r2SCAN+rVV10 predicts that O-deficient, Ca-doped monoclinic ZrO2 (P21/c), 6.25% of cation sites holding Ca and 3.12% of O sites empty for charge neutrality (fully relaxed Zr30Ca2O62 supercell, one special quasi-random structure) (remark: not checked against measurements) has a shortest edge of the pseudocubic cell of 5.166 Å, a middle edge of the pseudocubic cell of 5.199 Å and a longest edge of the pseudocubic cell of 5.336 Å.
LDA gives antipolar orthorhombic (Pbca) HfO2 with Ce on 6.25% of the cation sites (clamped to the polar phase's (001) plane at -1% biaxial strain, in its own lowest orientation, one quasi-random Hf30Ce2O64 cell) (remark: not checked against measurements) a shortest edge of the pseudocubic cell of 4.956 Å, a middle edge of the pseudocubic cell of 5.056 Å and a longest edge of the pseudocubic cell of 5.148 Å.
r²SCAN predicts that monoclinic (P21/c) Hf0.5Zr0.5O2 where Ta occupies 3.12% of the cation sites and N occupies 1.56% of the anion sites (fully relaxed Zr16Hf15TaO63N supercell, one special quasi-random structure) (remark: not checked against measurements) has a shortest edge of the pseudocubic cell of 5.131 Å, a middle edge of the pseudocubic cell of 5.196 Å and a longest edge of the pseudocubic cell of 5.315 Å.
PBEsol gives antipolar ZrO2 (orthorhombic, Pbca, No. 61) with cation-site occupancies of 6.25% La and 3.12% Ge and a compensating O-site vacancy fraction of 1.56% (fully relaxed Zr29La2GeO63 supercell, one special quasi-random structure) (remark: not checked against measurements) a shortest edge of the pseudocubic cell of 5.051 Å, a middle edge of the pseudocubic cell of 5.105 Å and a longest edge of the pseudocubic cell of 5.255 Å.
LDA gives undoped tetragonal ZrO2 (P42/nmc) with charge-uncompensated vacancies on 1.56% of O sites (coherent with the polar phase's (001) plane at -2% biaxial strain, in its own energetically preferred orientation, Zr32O63 simulation cell) (remark: not checked against measurements) a shortest edge of the pseudocubic cell of 4.916 Å, a middle edge of the pseudocubic cell of 5.062 Å and a longest edge of the pseudocubic cell of 5.108 Å.
HSE06 gives aluminum and tungsten co-doped tetragonal-phase ZrO2 (P42/nmc), at 6.25% and 3.12% of cation sites, respectively (fully relaxed Zr29Al2WO64 supercell, one special quasi-random structure) (remark: not checked against measurements; the tetragonal cell is distorted, and is tetragonal only on average) a shortest edge of the pseudocubic cell of 5.065 Å, a middle edge of the pseudocubic cell of 5.074 Å and a longest edge of the pseudocubic cell of 5.259 Å.
PBEsol gives P42/nmc HfO2 containing 12.5 cation% La, 6.25 cation% Ti and compensating vacancies on 3.12% of O sites (fully relaxed Hf26La4Ti2O62 supercell, one special quasi-random structure) (remark: not checked against measurements; the tetragonal cell is distorted, and is tetragonal only on average) a shortest edge of the pseudocubic cell of 5.117 Å, a middle edge of the pseudocubic cell of 5.143 Å and a longest edge of the pseudocubic cell of 5.166 Å.
r2SCAN+rVV10 predicts that monoclinic (P21/c) Hf0.5Zr0.5O2 with Sr on 3.12% of the cation sites and compensating vacancies on 1.56% of the O sites (clamped to the polar phase's (111) plane at +1% biaxial strain, in its own lowest orientation, one quasi-random Zr16Hf15SrO63 cell) (remark: not checked against measurements) has a shortest edge of the pseudocubic cell of 4.945 Å, a middle edge of the pseudocubic cell of 5.104 Å and a longest edge of the pseudocubic cell of 5.307 Å.
LDA gives HfO2 + 6.25 at.% Si (cation basis), orthorhombic Pbca, antipolar (coherent with the (001) plane of the polar phase at -1% biaxial strain, in its own most stable orientation, one SQS supercell (Hf30Si2O64)) (remark: not checked against measurements) a shortest edge of the pseudocubic cell of 4.899 Å, a middle edge of the pseudocubic cell of 5.001 Å and a longest edge of the pseudocubic cell of 5.155 Å.
r²SCAN gives Hf0.5Zr0.5O2 with the monoclinic P21/c structure and 6.25% cationic substitution by Sn (coherent with the (001) plane of the polar phase at +2% biaxial strain, in its own most stable orientation, one SQS supercell (Hf15Zr15Sn2O64)) (remark: not checked against measurements) a shortest edge of the pseudocubic cell of 5.142 Å, a middle edge of the pseudocubic cell of 5.148 Å and a longest edge of the pseudocubic cell of 5.381 Å.
r2SCAN+rVV10 gives O-deficient, Pr-doped monoclinic HfO2 (P21/c), 6.25% of cation sites holding Pr and 1.56% of O sites empty for charge neutrality (fully relaxed Hf30Pr2O63 supercell, one special quasi-random structure) (remark: not checked against measurements) a shortest edge of the pseudocubic cell of 5.112 Å, a middle edge of the pseudocubic cell of 5.222 Å and a longest edge of the pseudocubic cell of 5.270 Å.
LDA predicts that antipolar orthorhombic (Pbca) HfO2 with Y on 6.25% of the cation sites and compensating vacancies on 1.56% of the O sites, with the dopants filling adjacent cation planes in turn, normal to the polar phase's b axis (unstrained Hf30Y2O63 supercell) has a shortest edge of the pseudocubic cell of 4.965 Å, a middle edge of the pseudocubic cell of 5.026 Å and a longest edge of the pseudocubic cell of 5.190 Å.
r²SCAN predicts that tetragonal (P42/nmc) ZrO2 with Sr on 3.12% of the cation sites and compensating vacancies on 1.56% of the O sites (clamped to the polar phase's (111) plane at 0% biaxial strain, in its own lowest orientation, one quasi-random Zr31SrO63 cell) (remark: not checked against measurements) has a shortest edge of the pseudocubic cell of 5.114 Å, a middle edge of the pseudocubic cell of 5.118 Å and a longest edge of the pseudocubic cell of 5.231 Å.
PBEsol gives orthorhombic antipolar ZrO2 (space group No. 61, Pbca) containing aluminum on 12.5% and niobium on 12.5% of its cation sites (fully relaxed Zr24Al4Nb4O64 supercell, one special quasi-random structure) (remark: not checked against measurements) a shortest edge of the pseudocubic cell of 4.952 Å, a middle edge of the pseudocubic cell of 5.024 Å and a longest edge of the pseudocubic cell of 5.185 Å.
r²SCAN predicts that monoclinic (P21/c) Hf0.5Zr0.5O2 with Sm on 18.8% of the cation sites and compensating vacancies on 4.69% of the O sites (stress-free, one quasi-random Hf13Zr13Sm6O61 cell) (remark: not checked against measurements) has a shortest edge of the pseudocubic cell of 5.229 Å, a middle edge of the pseudocubic cell of 5.245 Å and a longest edge of the pseudocubic cell of 5.370 Å.
LDA predicts that tetragonal (P42/nmc) HfO2 with Gd on 12.5% of the cation sites and compensating vacancies on 3.12% of the O sites (clamped to the polar phase's (001) plane at -2% biaxial strain, in its own lowest orientation, one quasi-random Hf28Gd4O62 cell) (remark: not checked against measurements; the tetragonal cell is distorted, and is tetragonal only on average) has a shortest edge of the pseudocubic cell of 4.923 Å, a middle edge of the pseudocubic cell of 5.094 Å and a longest edge of the pseudocubic cell of 5.120 Å.
r²SCAN gives monoclinic (P21/c) ZrO2 with Mg on 3.12% of the cation sites and compensating vacancies on 1.56% of the O sites (clamped to the polar phase's (001) plane at +2% biaxial strain, in its own lowest orientation, one quasi-random Zr31MgO63 cell) (remark: not checked against measurements) a shortest edge of the pseudocubic cell of 5.165 Å, a middle edge of the pseudocubic cell of 5.171 Å and a longest edge of the pseudocubic cell of 5.383 Å.
r2SCAN+rVV10 gives O-deficient, Mg-doped monoclinic HfO2 (P21/c), 6.25% of cation sites holding Mg and 3.12% of O sites empty for charge neutrality (coherent with the (111) plane of the polar phase at 0% biaxial strain, in its own most stable orientation, one SQS supercell (Hf30Mg2O62)) (remark: not checked against measurements; the monoclinic phase is strongly distorted) a shortest edge of the pseudocubic cell of 5.050 Å, a middle edge of the pseudocubic cell of 5.141 Å and a longest edge of the pseudocubic cell of 5.337 Å.
r2SCAN+rVV10 gives nonpolar Pbcn ZrO2 with cation-site fractions of 12.5% Mo and 6.25% compensating vacancies (fully relaxed Zr26Mo4O64 supercell, one special quasi-random structure) (remark: not checked against measurements) a shortest edge of the pseudocubic cell of 5.023 Å, a middle edge of the pseudocubic cell of 5.097 Å and a longest edge of the pseudocubic cell of 5.416 Å.
LDA gives tetragonal (P42/nmc) Hf0.5Zr0.5O2 with Er on 18.8% of the cation sites and compensating vacancies on 4.69% of the O sites (stress-free, one quasi-random Hf13Zr13Er6O61 cell) (remark: not checked against measurements; the tetragonal cell is distorted, and is tetragonal only on average; nearer to cubic than to tetragonal) a shortest edge of the pseudocubic cell of 5.067 Å, a middle edge of the pseudocubic cell of 5.075 Å and a longest edge of the pseudocubic cell of 5.075 Å.
r2SCAN+rVV10 gives the non-polar Pbcn phase of HfO2 with 12.5% of the cations replaced by Y and 12.5% by Ta (fully relaxed Hf24Y4Ta4O64 supercell, one special quasi-random structure) (remark: not checked against measurements) a shortest edge of the pseudocubic cell of 4.934 Å, a middle edge of the pseudocubic cell of 5.218 Å and a longest edge of the pseudocubic cell of 5.711 Å.
r2SCAN+rVV10 gives polar Pca2₁ ZrO2 containing Ba on 3.12% of cation sites together with compensating O-site vacancies on 1.56% of O sites (coherent with the (111) plane of the polar phase at +1% biaxial strain, in its own most stable orientation, one SQS supercell (Zr31BaO63)) (remark: not checked against measurements) a shortest edge of the pseudocubic cell of 5.083 Å, a middle edge of the pseudocubic cell of 5.124 Å and a longest edge of the pseudocubic cell of 5.315 Å.
PBEsol predicts that ZrO2 + 12.5 at.% Sn (cation basis), orthorhombic Pbca, antipolar (fully relaxed Zr28Sn4O64 supercell, one special quasi-random structure) (remark: not checked against measurements) has a shortest edge of the pseudocubic cell of 5.022 Å, a middle edge of the pseudocubic cell of 5.072 Å and a longest edge of the pseudocubic cell of 5.243 Å.
r2SCAN+rVV10 predicts that In:HfO2 in the antipolar Pbca phase, 18.8 cation% In, with compensating V_O on 4.69% of O sites (fully relaxed Hf26In6O61 supercell, one special quasi-random structure) (remark: not checked against measurements) has a shortest edge of the pseudocubic cell of 5.043 Å, a middle edge of the pseudocubic cell of 5.073 Å and a longest edge of the pseudocubic cell of 5.210 Å.